Computed values

[r2SCAN+rVV10] lead monosulfide, 2D sheet: ionization energy = 4.61 eV
[DFT (LDA)] SnSi3 (Cmcm), (001) surface, 6.0 Å film, hydrogen-capped: ionization energy = 4.91 eV
[DFT (LDA)] Sb2SeTe2 (R3m), 2D sheet, 2 layers (remark: doubtful): ionization energy = 5.50 eV
[r2SCAN+D3(BJ)] InTe (R3m), sheet, 2 layers (remark: doubtful): ionization energy = 5.28 eV